DFT results

Fe1 S8 Ti4 (space group C2/m) was studied in DFT-r2SCAN, where its net spin moment equals 0.18 Bohr magnetons per atom. Al2 N2 O3 Si1 Sr1 (space group P212121) was studied in DFT-r2SCAN, where its net spin moment equals 0.00 Bohr magnetons per atom.